| compound | space group | case | method | remark | result |
|---|---|---|---|---|---|
| InGa6P7 | R3 | neutral Ga vacancy (site 2 of 2), 28-atom cell, from the pure elements | SOGGA | doubtful: it includes the strain energy of another functional's geometry | formation energy E_f 4.59 eV |
| MoSi₃Ti₄ | #65 | neutral Ti-site vacancy, cell size N_atoms = 32 | r2SCAN+D3(BJ) | - | average DOS within approximately ±0.4 eV of the Fermi level 0.668 states/eV per atom |
| Ba5Ca | P4/mmm | - | r²SCAN | - | volume 61.2 Å³ per atom |
| Co₃Fe₂Mn₂Ni₉ | #25 | Ni-site Au (site 7 of 9), 11.1% Au substitution | r²SCAN | - | length of lattice vector a 3.616 Å; length of lattice vector b 3.586 Å; c-axis length 14.31 Å; mean dopant-site bond length (CN = 12) 2.612 Å; ΔV_atom/V_atom 4.697 % |